Q: What does r2SCAN + harmonic transition-state theory give for hydrogen interstitial migration in NbSi2 [P6_222] (without tunneling correction, no direction given) (remark: not checked against measurements)?
A: The diffusion isotope effect DD/DH (T = 100 °C) is 0.75, the diffusion isotope effect DD/DH (T = 400 °C) is 0.74 and the diffusion isotope effect DD/DH (T = 800 °C) is 0.73.